Ca3Si2O7 [Ima2], neutral Ca vacancy, site 8c at 0.17 0.5 0.52, Ca-rich
functional: r2SCAN meta-GGA
defect formation energy (no ionic relaxation): 11.12 eV
variation of the total magnetic moment: 2 μB

Mg$_{15}$Cr intermetallic [P-6m2], neutral vacant Mg site, 2h site at (1/3, 2/3, 0.25), Mg-rich conditions
functional: r2SCAN meta-GGA
defect formation energy (no ionic relaxation): 0.80 eV
variation of the total magnetic moment: 0.1 μB

vanadium sulfide V$_{3}$S [I-42m], neutral vacant S site, under sulfur-rich conditions
functional: r2SCAN meta-GGA
defect formation energy (no ionic relaxation): 4.64 eV
variation of the total magnetic moment: 0.0 μB

Zr2ON2 [P1], neutral N vacancy, site 1a at 0.74 0.76 0.74, N-rich
functional: r2SCAN meta-GGA
defect formation energy (no ionic relaxation): 4.21 eV

magnesium gallium oxide Mg$_{6}$GaO$_{8}$ [Fm-3m], neutral vacant Ga site, under gallium-rich conditions
functional: r2SCAN meta-GGA
defect formation energy (no ionic relaxation): 8.06 eV
variation of the total magnetic moment: 3 μB

triclinic Mg$_{2}$B$_{2}$O$_{5}$, neutral vacant O site, O-rich chemical potentials, position 2i, (x, y, z) = (0.06, 0.86, 0.3)
functional: r2SCAN meta-GGA
defect formation energy (no ionic relaxation): 7.09 eV
variation of the total magnetic moment: 0.0 μB

BaPt$_{2}$ intermetallic [Fd-3m], neutral vacant Ba site, under barium-rich conditions
functional: r2SCAN meta-GGA
defect formation energy (no ionic relaxation): 2.59 eV
variation of the total magnetic moment: 0.0 μB

tetragonal zircon BiVO4 [I41/amd], neutral V vacancy, V-rich
functional: r2SCAN meta-GGA
defect formation energy (no ionic relaxation): 16.76 eV
variation of the total magnetic moment: 1 μB

Rb$_{2}$Se$_{2}$O$_{7}$ [C2/c], neutral vacant Rb site, under rubidium-rich conditions
functional: r2SCAN meta-GGA
defect formation energy (no ionic relaxation): 6.66 eV
variation of the total magnetic moment: 1 μB

BaPdS2 [Cmcm], neutral S vacancy, S-rich
functional: r2SCAN+rVV10
defect formation energy (no ionic relaxation): 2.68 eV
variation of the total magnetic moment: 0.0 μB

copper molybdenum oxide Cu$_{3}$Mo$_{2}$O$_{9}$ [P-1], neutral vacant Mo site, Mo-rich chemical potentials, position 2i, (x, y, z) = (0.44, 0.33, 0.29)
functional: r2SCAN meta-GGA
defect formation energy (no ionic relaxation): 16.26 eV
variation of the total magnetic moment: 0.0 μB

hafnium aluminum nitride Hf$_{3}$AlN [Cmcm], neutral vacant N site, under nitrogen-rich conditions
functional: r2SCAN meta-GGA
defect formation energy (no ionic relaxation): 4.77 eV

L21 SnHfNi$_{2}$, neutral vacant Hf site, under hafnium-rich conditions
functional: r2SCAN meta-GGA
defect formation energy (no ionic relaxation): 2.86 eV
variation of the total magnetic moment: 0.0 μB

GeAs$_{4}$Te$_{7}$ [P-3m1], neutral vacant Ge site, under germanium-rich conditions
functional: r2SCAN+rVV10
defect formation energy (no ionic relaxation): 0.41 eV
variation of the total magnetic moment: 0.0 μB

stannite Cu2CdGeSe4 [I-42m], neutral Cd vacancy, Cd-rich
functional: r2SCAN meta-GGA
defect formation energy (no ionic relaxation): 2.00 eV
variation of the total magnetic moment: 0.0 μB

tetragonal double perovskite GaSr$_{2}$SbO$_{6}$, neutral vacant O site, 8h position, fractional coordinates 0.22, 0.28, 0, under oxygen-rich conditions
functional: r2SCAN meta-GGA
defect formation energy (no ionic relaxation): 4.73 eV
variation of the total magnetic moment: 0.0 μB

Bi$_{2}$GeO$_{5}$ [Cmc2$_{1}$], neutral vacant Bi site, under bismuth-rich conditions
functional: r2SCAN meta-GGA
defect formation energy (no ionic relaxation): 8.91 eV
variation of the total magnetic moment: 1 μB

FeCo$_{3}$ intermetallic [P4/mmm], neutral vacant Co site, 2g site at (0, 0, 0.38), under Co-rich conditions
functional: r2SCAN meta-GGA
defect formation energy (no ionic relaxation): 1.72 eV
variation of the total magnetic moment: -2.3 μB

TiAl2 [I41/amd], neutral Al vacancy, site 8e at 0 0.25 0.12, Al-rich
functional: r2SCAN meta-GGA
defect formation energy (no ionic relaxation): 2.16 eV
variation of the total magnetic moment: 0.0 μB

Nb$_{4}$BC$_{2}$ [Cmcm], neutral vacant C site, under carbon-rich conditions
functional: r2SCAN meta-GGA
defect formation energy (no ionic relaxation): 2.25 eV
variation of the total magnetic moment: 0.0 μB

fcc Cu, neutral Cu vacancy, under copper-rich conditions
functional: r2SCAN meta-GGA
defect formation energy (no ionic relaxation): 1.19 eV
variation of the total magnetic moment: 0.0 μB

Gd$_{2}$GeO$_{5}$ [P2$_{1}$/c], neutral vacant Ge site, under germanium-rich conditions
functional: r2SCAN meta-GGA
defect formation energy (no ionic relaxation): 11.46 eV
variation of the total magnetic moment: 2 μB

ordered LaAu$_{2}$Ga$_{1.5}$Al$_{0.5}$ [P-4m2], neutral vacant Au site, 1a site (0, 0, 0), Au-rich conditions
functional: r2SCAN meta-GGA
defect formation energy (no ionic relaxation): 1.46 eV

Zr5Ti7O24 [Pc], neutral Ti vacancy, site 2a at 0.47 0.08 0.49, Ti-rich
functional: r2SCAN meta-GGA
defect formation energy (no ionic relaxation): 17.12 eV
variation of the total magnetic moment: 2 μB